Calculated properties

[ωB97M-V/SMD//B3LYP-D4 with no outer waters] aqueous [Co(C7H6N2)(OH)(H2O)3]⁺, trigonal bipyramidal, quartet, ligand bound by 1 ring N, protonated at ring N; ligand, in any protonation state: benzimidazole: intrinsic atomic orbital charge on Co = 1.38 e, intrinsic atomic orbital charge on the benzimidazole ligand = 0.14 e, mean intrinsic atomic orbital charge per water ligand = 0.08 e, intrinsic atomic orbital charge on the hydroxide ligand = -0.76 e, intrinsic atomic orbital charge on the most positive H = 0.439 e, spin population on Co = 2.75